{"compound": "tetragonal AuCs2H2 (2 1 3)", "space_group": "I4/mmm", "method": "r2SCAN+rVV10", "vacuum work function [eV]": 1.9}